atomic B adsorbed on Ru(0001) precovered with 23.6 B per nm², 1.02 nm² cell by rev-vdW-DF2 (remark: the surface itself rearranges; the layer has a lower arrangement that the search missed; the search may have missed a lower arrangement of the layer) => shortest bond from adsorbate B to surface B 1.65 angstrom, shortest B–Ru bond length between adsorbate and surface 2.18 angstrom